First-principles data

- rubidium niobium selenide (RbNb₆Se₈) (P3̄, No. 147), (101̄0)-oriented surface: the study of adsorption in HSE06 (starting from r²SCAN+rVV10's structures) adsorption energy of CO by HSE06 -2.39 eV
- hafnium molybdenum nitride (HfMoN) (P4/nmm, No. 129), (001)-oriented surface: the study of adsorption in HSE06 (starting from r²SCAN's structures) adsorption energy of CO by HSE06 -0.665 eV
- Cd2Si2AsP3 (C2), (30-1) surface, slab: large: the study of adsorption in HSE06 (starting from r²SCAN's structures) adsorption energy of CO by HSE06 -0.36 eV
- potassium holmium selenide (KHoSe₂) (R3̄m, No. 166), (101̄4)-oriented surface: the study of adsorption in HSE06 (starting from r²SCAN+rVV10's structures) adsorption energy of CO by HSE06 -0.40 eV
- silver zinc tin telluride (Ag₂ZnSnTe₄) (I4̄, No. 82), (100)-oriented surface: the study of adsorption in HSE06 (starting from r²SCAN+rVV10's structures) adsorption energy of CO by HSE06 -0.36 eV
- Cu₃TaTe₄ (copper tantalum telluride) (P4̄3m, No. 215), (100)-oriented surface: the study of adsorption in HSE06 (starting from r²SCAN+rVV10's structures) adsorption energy of CO by HSE06 -1.16 eV
- chalcopyrite copper gallium telluride (I4̄2d, No. 122), (110)-oriented surface: the study of adsorption in HSE06 (starting from r²SCAN's structures) adsorption energy of CO by HSE06 -0.47 eV
- SbSiTe₃ (R3̄, No. 148), (0001)-oriented surface: the study of adsorption in HSE06 (starting from r²SCAN+rVV10's structures) adsorption energy of CO by HSE06 0.00 eV
- cesium silver bismuth chloride double perovskite, (110)-oriented surface: the study of adsorption in HSE06 (starting from r²SCAN+rVV10's structures) adsorption energy of CO by HSE06 -0.212 eV
- ordered Cd₀.₅Zn₀.₅S (P4̄m2, No. 115), (112)-oriented surface: the study of adsorption in HSE06 (starting from r²SCAN+rVV10's structures) adsorption energy of CO by HSE06 -0.20 eV
- PdH₆C₄O₄ (Pd(OAc)2) (P2₁/m, No. 11), (001)-oriented surface: the study of adsorption in HSE06 (starting from r²SCAN+rVV10's structures) adsorption energy of CO by HSE06 -0.01 eV
- strontium bismuth selenide (Sr₂Bi₂Se₅) (P3̄m1, No. 164), (0001)-oriented surface: the study of adsorption in HSE06 (starting from r²SCAN+rVV10's structures) adsorption energy of CO by HSE06 -0.01 eV
- CuC₂N₃ (copper(I) dicyanamide) (Cmcm, No. 63), (110)-oriented surface: the study of adsorption in HSE06 (starting from r²SCAN+rVV10's structures) adsorption energy of CO by HSE06 -0.20 eV
- MgNi6Si4 (P-6m2), (20-21) surface: the study of adsorption in HSE06 (starting from r²SCAN's structures) adsorption energy of CO by HSE06 -1.736 eV
- NbPt2Cu (Pmmn), (001) surface: the study of adsorption in HSE06 (starting from r²SCAN's structures) adsorption energy of CO by HSE06 -1.399 eV
- rock-salt hafnium mononitride (Fm3̄m, No. 225), (110)-oriented surface: the study of adsorption in HSE06 (starting from r²SCAN's structures) adsorption energy of CO by HSE06 -1.511 eV
- stannite CuZn2GaSe4 (I-42m), (102) surface: the study of adsorption in HSE06 (starting from r²SCAN's structures) adsorption energy of CO by HSE06 -0.53 eV
- tin oxide (Sn₅O₆) (P2₁/c, No. 14), (100)-oriented surface, slab: large: the study of adsorption in HSE06 (starting from r²SCAN+rVV10's structures) adsorption energy of CO by HSE06 -0.10 eV
- copper mercury aluminum telluride (CuHg₂AlTe₄) (Pmn2₁, No. 31), (010)-oriented surface, slab: large: the study of adsorption in HSE06 (starting from r²SCAN's structures) adsorption energy of CO by HSE06 -0.02 eV
- Cu2O (Pn-3m), (111) surface: the study of adsorption in HSE06 (starting from r²SCAN's structures) adsorption energy of CO by HSE06 -1.27 eV
- Rb4Au6Se3S2 (P-62c), (10-12) surface, slab: large: the study of adsorption in HSE06 (starting from r²SCAN+rVV10's structures) adsorption energy of CO by HSE06 -0.09 eV
- In2TeSe4 (I4/m), (100) surface: the study of adsorption in HSE06 (starting from r²SCAN+rVV10's structures) adsorption energy of CO by HSE06 -0.08 eV
- lithium indium aluminum telluride (Li₂InAlTe₄) (I4̄, No. 82), (110)-oriented surface: the study of adsorption in HSE06 (starting from r²SCAN's structures) adsorption energy of CO by HSE06 -0.34 eV
- AgVOF4 (P21/c), (001) surface: the study of adsorption in HSE06 (starting from r²SCAN's structures) adsorption energy of CO by HSE06 -0.29 eV